First-principles data

Mo((CH3)3CN)2(N(CH3)2)2 adsorbed on Mo(321) precovered with 7.8 H per nm², 1.67 nm² cell
functional: RPBE//rev-vdW-DF2
remark: the same calculation in rev-vdW-DF2 missed its lab check on clean surfaces; an adsorbed state may be short-lived
change in adsorption energy from the clean surface (positive if weaker): 0.95 eV